First-principles data

BH3(ads) on surface-fluorinated monoclinic-phase HfO2(-111) with 18.3 F per 100 Å², adsorbed without dissociation, 0.76/nm² by RPBE-D3//r2SCAN+rVV10 (remark: not checked against measurements; counts from the monomer, though the vapour can be largely dimers; the surface is metastable, as it has a lower form) => electronic adsorption energy ΔE_ads, exothermic negative -0.48 eV
2,2,6,6-tetramethyl-3,5-heptanedione (enol) adsorbed on amorphous SiO2 with 4.1 F per nm², adsorbed without dissociation, 0.69/nm² by ωB97M-V//r2SCAN+rVV10 (remark: not checked against measurements; one small patch, and a learned potential made the glass; the surface is metastable, as it has a lower form) => electronic adsorption energy ΔE_ads, exothermic negative -0.86 eV
N2O/Ge(100)-p(2×2), clean surface with buckled dimers, adsorbed without dissociation, 0.78/nm² by ωB97M-V//r2SCAN+rVV10 (remark: the same calculation in r2SCAN+rVV10 missed its lab check; at best metastable, as a reacted form is lower in r2SCAN+rVV10) => electronic adsorption energy ΔE_ads, exothermic negative -0.31 eV
SiH4(ads) on Ni(111) by optB88-vdW//rev-vdW-DF2 (remark: the same calculation in rev-vdW-DF2 missed its lab check; some starts fell apart, so it may be short-lived) => adsorbate binding energy (negative = attractive) -1.59 eV
MoO2(acac)2 adsorbed on Mo(321), acac: acetylacetonate by rev-vdW-DF2 (remark: this method missed its lab check; some starts fell apart, so it may be short-lived) => adsorbate binding energy (negative = attractive) -6.73 eV, formation energy w.r.t. Mo(s) + CH4(g) + H2O(g) + H2(g) 3.55 eV
I2 adsorbed on Si-terminated tetragonal WSi2(112) by r2SCAN+rVV10//rev-vdW-DF2 (remark: the same calculation in rev-vdW-DF2 missed its lab check; some starts fell apart, so it may be short-lived) => adsorbate binding energy (negative = attractive) -1.39 eV, ΔEf [HI(g)/H2(g) reference] -1.29 eV
Hf(NMe2)4 adsorbed on GaN(0001), with OH on three in four of the top Ga atoms and H2O on the rest, coverage 0.95 per nm², intact by HSE06-D3//r2SCAN+rVV10 (remark: not checked against measurements; the slab has an unscreened polarization field; the surface is metastable, as it has a lower form; at best metastable, as a reacted form is lower in r2SCAN+rVV10) => electronic adsorption energy ΔE_ads, exothermic negative -0.83 eV
GaMe3 adsorbed on Si(111), with one Cl on each top Si atom, adsorbed without dissociation, 0.87/nm² by r2SCAN+rVV10 (remark: not checked against measurements) => electronic adsorption energy ΔE_ads, exothermic negative -0.38 eV
H2O2 on clean AlN(10-10), adsorbed without dissociation, 1.08/nm² by ωB97M-V//r2SCAN+rVV10 (remark: not checked against measurements; at best metastable, as a reacted form is lower in r2SCAN+rVV10) => electronic adsorption energy ΔE_ads, exothermic negative -1.75 eV
SiH2(NHtBu)2 adsorbed on β-Si3N4(0001) with 6.0 NH2 and 6.0 NH per nm², adsorbed without dissociation, 0.67/nm² by HSE06-D3//r2SCAN+rVV10 (remark: not checked against measurements) => electronic adsorption energy ΔE_ads, exothermic negative -0.80 eV
EtOH adsorbed on bare β-Ga2O3(010), adsorbed without dissociation, 0.73/nm² by ωB97M-V//r2SCAN+rVV10 (remark: the surface is metastable, as it has a lower form) => electronic adsorption energy ΔE_ads, exothermic negative -1.96 eV
SiH(NMe2)3 adsorbed on hydroxylated monoclinic ZrO2(-111), with 4.5 bridging OH per nm², adsorbed without dissociation, 0.75/nm² by r2SCAN+rVV10 (remark: not checked against measurements; a bond of the surface opens) => electronic adsorption energy ΔE_ads, exothermic negative -1.33 eV
MeSH adsorbed on bare C54-TiSi2(001), adsorbed without dissociation, 0.64/nm² by rev-vdW-DF2 (remark: not checked against measurements; the thin slab distorts; the surface is metastable, as it has a lower form) => electronic adsorption energy ΔE_ads, exothermic negative -1.14 eV
SiH3OCH(CH2N(CH3)2)(CH3) adsorbed on Ni/Si-terminated NiSi(010) (axes b < a < c) by r2SCAN+rVV10//rev-vdW-DF2 (remark: the same calculation in rev-vdW-DF2 missed its lab check) => adsorbate binding energy (negative = attractive) -2.01 eV, formation energy with respect to gaseous CH4, NH3, H2O, SiH4 and H2 2.35 eV
SiFI3* on Si-terminated TaSi2(10-12) by optB88-vdW//rev-vdW-DF2 (remark: the same calculation in rev-vdW-DF2 missed its lab check) => adsorbate binding energy (negative = attractive) -0.78 eV, formation energy referenced to gas-phase HF, SiH4, HI and H2 -4.05 eV
N2 on MnP-type RhSi(011), Si-terminated, in the b < a < c axis setting by r2SCAN+rVV10//rev-vdW-DF2 (remark: the same calculation in rev-vdW-DF2 missed its lab check) => adsorbate binding energy (negative = attractive) -0.13 eV, ΔEf [NH3(g)/H2(g) reference] 1.86 eV
CuCl adsorbed on Al-terminated θ-CuAl2(001) precovered with 15.7 Al per nm², A = 1.46 nm² by r2SCAN+rVV10//rev-vdW-DF2 (remark: the same calculation in rev-vdW-DF2 missed its lab check on clean surfaces; the surface itself rearranges; an adsorbed state may be short-lived; it may split as it lands) => adsorbate binding energy (negative = attractive) -3.98 eV
hexafluoroacetylacetone (enol) adsorbed on a free monolayer of MoS2, with one top S in 16 missing, adsorbed without dissociation, 0.72/nm² by ωB97M-V//r2SCAN+rVV10 (remark: not checked against measurements) => electronic adsorption energy ΔE_ads, exothermic negative -0.69 eV
thiophene adsorbed on bare RuO2(110), adsorbed without dissociation, 0.85/nm² by r2SCAN+rVV10 (remark: this method missed its lab check; the slab's magnetism is unchecked; the slab's magnetism is probably much exaggerated) => electronic adsorption energy ΔE_ads, exothermic negative -2.25 eV
AlMe2Cl adsorbed on bare amorphous InGaZnO4, adsorbed without dissociation, 0.86/nm² by RPBE-D3//r2SCAN+rVV10 (remark: not checked against measurements; one small patch, and a learned potential made the glass; counts from the monomer, though the vapour can be largely dimers; at best metastable, as a reacted form is lower in r2SCAN+rVV10) => electronic adsorption energy ΔE_ads, exothermic negative -2.54 eV
H2O adsorbed on hydroxylated wurtzite ZnO(10-10), with 3.0 terminal OH, 3.0 bridging OH and 3.0 H2O per nm², adsorbed without dissociation, 0.75/nm² by r2SCAN+rVV10 (remark: not checked against measurements) => electronic adsorption energy ΔE_ads, exothermic negative -0.66 eV
Si2Cl6 adsorbed on bare MgO(100), coverage 0.71 per nm², intact by ωB97M-V//r2SCAN+rVV10 (remark: not checked against measurements; a bond of the surface opens) => electronic adsorption energy ΔE_ads, exothermic negative -1.89 eV
SiMe2Cl2 adsorbed on bare TiN(100), adsorbed without dissociation, 0.86/nm² by rev-vdW-DF2 (remark: the same calculation in r2SCAN+rVV10 missed its lab check; partly dissociated, with a bond stretched by over 18%; at best metastable, as a reacted form is lower in r2SCAN+rVV10) => electronic adsorption energy ΔE_ads, exothermic negative -1.32 eV
Si-terminated IrSi(011) slab (axes b < a < c) carrying adsorbed SiH3CH3 by optB88-vdW//rev-vdW-DF2 (remark: the same calculation in rev-vdW-DF2 missed its lab check) => adsorbate binding energy (negative = attractive) -0.41 eV, formation energy relative to CH4(g), SiH4(g) and H2(g) -0.17 eV